DFT results

Mo(C₆H₆)₂* fragmentation step giving Mo(C₆H₆)* + C₆H₆* on an Mo(110) slab by harmonic transition-state theory on r2SCAN+rVV10//rev-vdW-DF2 (remark: the same calculation in rev-vdW-DF2 missed its lab check on barriers; the path may rise further; only an estimate, as no saddle converged) → 200 °C forward rate constant, log10(k/s⁻¹) 11.3, 300 °C forward rate constant, log10(k/s⁻¹) 11.4, 400 °C forward rate constant, log10(k/s⁻¹) 11.5, log10 of the site-normalized backward rate constant in s⁻¹ at unit coverages, 300 °C -20.2, base-10 logarithm of the reactive sticking coefficient at 300 °C 0.0
w-AlN, V_Al–Hᵢ pair, charge +1, spin 3/2, about Cs symmetry, nucleus: Al with 4 N at 1.87 to 1.89 Å, 1.89 Å from the atom with the most spin, mean of 2 alike by HSE06 hybrid DFT (remark: a state with opposed spins is lower; the ground state is unsure) → quadrupole coupling constant CQ(²⁷Al) 4.23 MHz, asymmetry parameter of the electric-field-gradient (EFG) tensor 0.16, N↑ − N↓ in the atom's Voronoi cell 0.000 electrons, l = 0 projected spin population in the atom's PAW sphere -0.003 electrons, p contribution to the site's PAW-sphere spin magnetisation -0.006 electrons, d-orbital spin population in the atom's PAW sphere 0.004 electrons
two-atom system of uncharged S and Nb in free space, lowest unrestricted SCF solution located by scalar-relativistic r2SCAN → S² expectation value at an internuclear distance of 1.1 Å 0.76, S² expectation value at an internuclear distance of 1.2 Å 1.76, S² expectation value at an internuclear distance of 1.3 Å 3.76, S² expectation value at an internuclear distance of 1.4 Å 3.76, S² expectation value at an internuclear distance of 1.5 Å 3.76, S² expectation value at an internuclear distance of 1.6 Å 3.76
Al₃V (space group I4/mmm, no. 139), (101) slab, outer planes as cut: V/Al/Al/Al at depths of 0.0/0.9/1.7/2.6 Å, axes: 3.8 × 3.8 × 8.3 Å by r2SCAN+rVV10//rev-vdW-DF2 (remark: not checked against measurements) → E_surf (at mid-range chemical potentials) 2.9 J/m²
the gas-phase dissociation RhCl2Br⁺ → RhCl2⁺ + Br by ωB97M-V//ωB97X-D3(BJ) (remark: not checked against measurements; a ground state's spin is unsure) → dissociation energy D_0 1.75 eV
Mg_Co at the Σ11 (113)[1-10] symmetric tilt grain boundary in CaF2-type CoSi₂, one solute per 0.94 nm² of boundary area by DFT (PBEsol) (remark: not checked against measurements) → segregation energy at the most stable site, relative to a substitutional site in bulk CoSi₂ (negative = favorable segregation) -2.34 eV
free-standing (010) slab of antipolar orthorhombic (Pbca) HfO₂ with 2 cation layers, hkl relative to a 10.0 Å × 5.2 Å × 5.0 Å cell, unpassivated by LDA on r2SCAN+rVV10 geometries (remark: not checked against measurements) → energy of the uncleaved crystal above the bulk monoclinic phase (space group P21/c) 28.9 meV per cation
rock-salt MgO with 4 Be for Mg in 16 formula units, one quasi-random cell, (111) film at +2% biaxial strain, space group P1, pseudocubic axes a ≤ b ≤ c, single domain at 0 K and fixed strain by DFT-LDA (remark: not checked against measurements; for one orientation of the dopants; r2SCAN+rVV10 misses the rise in permittivity seen in real (Be,Mg)O films) → out-of-plane dielectric constant between fields of ±1 MV/cm 9.58, out-of-plane ΔP at 1 MV/cm 0.76 μC/cm², out-of-plane Wst at 1 MV/cm 0.38 J/cm³